First-principles data

CuSe2 (space group Pnnm), (100) surface, 12.7 Å film by PBE -> specific surface energy 0.4 J/m²
ordered In0.5Ga0.5S0.25Se0.75 (space group Cm), 2D slab, 2L by r2SCAN+D3(BJ) -> theoretical Eg (direct) 1.628 eV